compound & symmetry & theory & result \\
\hline
VScLa$_2$S$_6$ & P2$_1$/c & r2SCAN shifted to the HSE06 gap & 589 nm refractive index for polarization 23° off the c-axis 2.42; n (E ∥ b, λ = 589 nm) 2.45; principal refractive index at 589 nm (11° from a) 2.73 \\
tetragonal KVCl$_{4}$ & No. 141 & r2SCAN+U+rVV10 & shortest V–Cl bond length 2.23 Å; shortest K–Cl bond length 3.13 Å \\